Calculated properties

| Formula | Symmetry | System | Functional | Result |
|---|---|---|---|---|
| Ag₄Zn₃Al₂ | P-1, triclinic | Neᵢ defect | DFT (r2SCAN) | change in total magnetic moment of the cell on adding one Ne atom 0.00 μB |
| Hf₂RuOs | Fm-3m, cubic | (110) slab | DFT (r2SCAN) | workfunction 4.44 eV |